Calculated properties

* gas-phase reaction MoCl5(NCO) → MoCl5 + NCO: CCSD(T)//PBE0-D3(BJ) (remark: not checked against measurements) ΔH_diss(298 K) of the bond 153.0 kJ/mol
* gas-phase reaction BMe2(NHiPr) → BMe2 + NHiPr: ωB97M-V//PBE0-D3(BJ) (remark: not checked against measurements) ΔH_diss(298 K) of the bond 552.7 kJ/mol, Gibbs free energy of reaction at 298 K and 1 bar 492 kJ/mol, Gibbs free energy of reaction at 500 K and 1 bar 449 kJ/mol, Gibbs free energy of reaction at 700 K and 1 bar 406 kJ/mol